Computed values

the gas-phase dissociation c-C3F6O → C2F3O (SMILES F[C]1OC1(F)F) + CF3 (parent molecule: hexafluoropropylene oxide) was studied in CCSD(T)//ωB97X-D3(BJ) (remark: not checked against measurements), where its bond dissociation energy D_0 equals 4.25 eV. Within B2GP-PLYP-D3(BJ)//ωB97X-D3(BJ), the gas-phase dissociation ZrCpH2 → ZrH2 + Cp (remark: not checked against measurements) is found to have a bond dissociation energy D_0 of 4.86 eV. Within CCSD(T)//ωB97X-D3(BJ), the gas-phase dissociation SiH2(NH2)2 → SiH2(NH2) + NH2 (remark: not checked against measurements) is found to have a bond dissociation energy D_0 of 4.56 eV. bond scission in a free Ti(GeH3)Cl3 molecule to form TiCl3 and GeH3 was studied in PBE0-D3(BJ)//ωB97X-D3(BJ) (remark: not checked against measurements), where its bond dissociation energy D_0 equals 1.59 eV.